Simulation summary

Ba<sub>2</sub>CrFO<sub>3</sub> (space group No. 129); r2SCAN+U and HSE06; static relative permittivity 13.7
AlGd<sub>3</sub>O<sub>6</sub> (space group No. 36); r2SCAN; mean vibrational wavenumber of the Gd sublattice 141 cm⁻¹; mean vibrational wavenumber of the Al sublattice 474 cm⁻¹; mean vibrational wavenumber of the O sublattice 420 cm⁻¹
AgAl<sub>2</sub>CuSe<sub>4</sub> (space group No. 121), holes; HSE06 + spin-orbit coupling; S at carrier concentration 1e+18 cm⁻³ and T = 300 K 482 μV/K; S at carrier concentration 1e+19 cm⁻³ and T = 300 K 298 μV/K; S at carrier concentration 1e+20 cm⁻³ and T = 300 K 159 μV/K; S at carrier concentration 1e+21 cm⁻³ and T = 300 K 64 μV/K
TiMnRhSi (space group F-43m), at 300 K; r2SCAN; median mean free path Λ of thermal energy carriers 34 nm; thermal-conductivity-weighted median phonon group velocity 3.2 km/s; median τ<sub>ph</sub> (heat carriers) 13 ps
Se<sub>4</sub>SiZn<sub>2</sub> (space group No. 121); r2SCAN; mean longitudinal optical phonon energy 29 meV
La<sub>2</sub>MnS<sub>6</sub>Ti (space group No. 14); r2SCAN; c<sub>V</sub>(298 K) 0.403 J g⁻¹ K⁻¹
AuGeHo (space group No. 186), holes; r2SCAN + spin-orbit coupling (remark: The undoped crystal's own electrons and holes change the coefficient by 10 μV/K or more up to 10²⁰ per cm³ at 300 K, up to 10²⁰ at 600 K and up to 10²⁰ at 900 K, and the second set's often at heavier doping and lower temperature too. Those values, of which some even have their sign reversed, hang on the overlap, and on giving electrons and holes the same relaxation time. r2SCAN can close a real gap. In the DFT code and without spin-orbit coupling, HSE06 gives these bands no gap); S at carrier concentration 1e+18 cm⁻³ and T = 300 K -34 μV/K; S at carrier concentration 1e+19 cm⁻³ and T = 300 K -33 μV/K; S at carrier concentration 1e+20 cm⁻³ and T = 300 K -13 μV/K; S at carrier concentration 1e+21 cm⁻³ and T = 300 K 17 μV/K
Cu<sub>2</sub>HgS<sub>4</sub>Si (space group No. 121); r2SCAN (remark: signs depend on the cell's orientation); piezoelectric coefficient e14 -0.59 C m⁻²; piezoelectric coefficient e36 -0.05 C m⁻²